DFT results

| Formula | Space group | Case | Functional | Remark | Result | experiment |
|---|---|---|---|---|---|---|
| AgSbH$_{6}$ | No. 123 | ordering with P4/mmm symmetry, 33% of pairs unlike | WC | - | density of states within about 0.4 eV of the Fermi level 0.146 states/eV per atom | - |
| Pd$_{6}$MnNiS$_{8}$ | No. 10 | under uniaxial strain of +1% in the [100] direction, other dimensions fixed | DFT-r2SCAN | - | density of states within about 0.4 eV of the Fermi level 0.258 states/eV per atom; spin polarisation near the Fermi level 4.55 %; largest spin moment on one atom 4.000 μB; energy relative to the unstrained cell 0.824 meV/atom; uniaxial stress, positive in tension 1.630 GPa | - |
| GaAs$_{5}$ | No. 9 | P = 8 GPa | DFT (LDA) | - | density of states within about 0.4 eV of the Fermi level 0.343 states/eV per atom | - |
| Mo$_{4}$GaTe$_{4}$Se$_{4}$ | No. 216 | - | DFT-r2SCAN | - | density of states within about 0.4 eV of the Fermi level 0.515 states/eV per atom; spin polarisation near the Fermi level -23.36 %; largest spin moment on one atom 0.223 μB | - |
| Pd$_{3}$CoPtNi$_{7}$ | No. 25 | with the lattice vectors of Fe$_{3}$CoPtNi$_{7}$ | DFT-HSE06 | - | density of states within about 0.4 eV of the Fermi level 0.350 states/eV per atom; spin polarisation near the Fermi level -38.36 %; largest spin moment on one atom 2.295 μB | - |
| Ca$_{3}$Fe$_{2}$O$_{5}$Cl$_{2}$ | No. 139 | - | SCAN | - | density of states within about 0.4 eV of the Fermi level 0.193 states/eV per atom; spin polarisation near the Fermi level -58.11 %; largest spin moment on one atom 3.982 μB | - |
| Au$_{7}$In$_{2}$Ga$_{2}$ | No. 12 | P = 15 GPa | DFT (LDA) | - | density of states within about 0.4 eV of the Fermi level 0.272 states/eV per atom | - |
| ScTiCu$_{4}$In$_{2}$ | No. 123 | ordering with P4/mmm symmetry, 33% of pairs unlike | optPBE-vdW | - | density of states within about 0.4 eV of the Fermi level 0.663 states/eV per atom | - |
| Tl2SbBi | R3m | - | DFT-PBEsol | - | density of states within about 0.4 eV of the Fermi level 0.213 states/eV per atom; energy relative to the P-4m2 order 0.465 meV/atom | - |
| CrMoMn2Rh12 | I4/mmm | - | v2-sregTM | - | density of states within about 0.4 eV of the Fermi level 1.000 states/eV per atom; spin polarisation near the Fermi level 26.96 %; largest spin moment on one atom 3.447 μB | - |
| Mn$_{2}$Pd$_{3}$ | No. 139 | moments aligned ↑↑↓ | WC | - | density of states within about 0.4 eV of the Fermi level 0.525 states/eV per atom; spin polarisation near the Fermi level -2.31 %; largest spin moment on one atom 3.804 μB; energy relative to the parallel start -67.13 meV per Mn atom | Mn2Pd3 (phase not stated): ordered moment = 4.1 μB (for Mn, neutron diffraction) |
| GeSb2 | Pbam | - | DFT (LDA) | - | density of states within about 0.4 eV of the Fermi level 0.133 states/eV per atom | - |
| ordered PuIn$_{0.5}$Ga$_{0.5}$ | No. 123 | - | DFT-PBEsol | - | density of states within about 0.4 eV of the Fermi level 2.054 states/eV per atom; shear modulus (Hill average) 38.55 GPa; Young's modulus (Hill average) 97.18 GPa; elastic constant C11 98.85 GPa; elastic constant C12 33.24 GPa; elastic constant C13 57.67 GPa | - |
| MnCo$_{2}$Ni$_{9}$ | No. 139 | ordering with I4/mmm symmetry, 67% of pairs unlike | DFT-r2SCAN | - | density of states within about 0.4 eV of the Fermi level 0.877 states/eV per atom; spin polarisation near the Fermi level -67.93 %; largest spin moment on one atom 3.618 μB; energy relative to the P4/mmm order -3.028 meV/atom | - |
| CuAg$_{3}$Au$_{3}$In$_{5}$ | No. 156 | - | DFT-HSE06 | - | density of states within about 0.4 eV of the Fermi level 0.333 states/eV per atom | - |
| MnNi$_{2}$ | No. 11 | uniaxial [100] strain of -1.5% | HSE12s | doubtful: the cells may be in different spin or electronic states, so their differences needn't come from the stated change | density of states within about 0.4 eV of the Fermi level 0.300 states/eV per atom; spin polarisation near the Fermi level -5.57 %; largest spin moment on one atom 4.235 μB | - |
| TiCo$_{2}$ | No. 141 | - | TASK | doubtful | density of states within about 0.4 eV of the Fermi level 0.736 states/eV per atom; spin polarisation near the Fermi level -66.85 %; largest spin moment on one atom 1.105 μB | - |
| InBi$_{4}$Se$_{7}$ | No. 164 | - | DFT-HSE06 | - | density of states within about 0.4 eV of the Fermi level 0.233 states/eV per atom | - |
| HfRuGe | No. 62 | biaxially strained by +0.5% in the (100) plane | SOGGA | - | density of states within about 0.4 eV of the Fermi level 0.433 states/eV per atom | - |
| PtSSe | No. 156 | uniaxial [11$\bar{2}$0] strain of -0.5% | rev-vdW-DF2 | - | density of states within about 0.4 eV of the Fermi level 0.259 states/eV per atom; energy relative to the unstrained cell 0.173 meV/atom; uniaxial stress, positive in tension -0.639 GPa | - |
| Nb2TaVSi4Sb4 | I4mm | - | MGGAC | - | density of states within about 0.4 eV of the Fermi level 0.214 states/eV per atom | - |
| TaSn$_{4}$S$_{6}$Se$_{4}$ | No. 156 | - | LAK | - | density of states within about 0.4 eV of the Fermi level 0.165 states/eV per atom | - |
| MgSc$_{5}$Ni$_{3}$Au$_{3}$ | No. 44 | - | MS-B86bl | - | density of states within about 0.4 eV of the Fermi level 0.610 states/eV per atom | - |
| Zr$_{4}$Ti$_{4}$CuAg$_{3}$ | No. 8 | biaxially strained by -1.5% in the (010) plane | DFT (LDA) | - | density of states within about 0.4 eV of the Fermi level 0.881 states/eV per atom | - |
| NpSi$_{2}$ | No. 15 | biaxially strained by +1.5% in the (001) plane | DFT (LDA) | - | density of states within about 0.4 eV of the Fermi level 1.963 states/eV per atom | - |
| Ti$_{3}$Se$_{5}$ | No. 15 | - | MS2 | doubtful: the average over energy may be far from the value at the Fermi level itself, and can even change the other way | density of states within about 0.4 eV of the Fermi level 0.668 states/eV per atom | - |
| Zr$_{10}$MnW | No. 2 | - | HSE12s | - | density of states within about 0.4 eV of the Fermi level 0.987 states/eV per atom | - |
| HfGa2-type TiAl$_{2}$ | - | - | SOGGA | - | density of states within about 0.4 eV of the Fermi level 0.453 states/eV per atom | - |
| ordered Zr$_{0.75}$Ti$_{0.25}$Se | No. 43 | - | WC | - | density of states within about 0.4 eV of the Fermi level 0.499 states/eV per atom | - |
| Cr$_{4}$TiSe$_{8}$ | No. 164 | - | mBEEF | - | density of states within about 0.4 eV of the Fermi level 0.284 states/eV per atom; spin polarisation near the Fermi level 43.20 %; largest spin moment on one atom 3.056 μB | - |
| NiAg | No. 51 | magnetic ordering: ferromagnetic | DFT-HSE06 | - | density of states within about 0.4 eV of the Fermi level 0.266 states/eV per atom; spin polarisation near the Fermi level -20.16 %; largest spin moment on one atom 0.953 μB | - |
| Fe$_{3}$AlGe$_{2}$ | No. 191 | magnetic ordering: ferromagnetic | rMS-RPBEl | - | density of states within about 0.4 eV of the Fermi level 0.468 states/eV per atom; spin polarisation near the Fermi level -46.81 %; largest spin moment on one atom 1.648 μB | - |